DFT results

Task: estimate the DFT (PBEsol) result for Ir2Si (space group Fm-3m).
Answer: second-order elastic constant C44 43.24 GPa, Poisson's ratio from the Hill-averaged bulk and shear moduli 0.379, polycrystalline longitudinal sound velocity 4.886 km s⁻¹, polycrystalline transverse sound velocity 2.156 km s⁻¹ and θD from elastic constants 296.5 K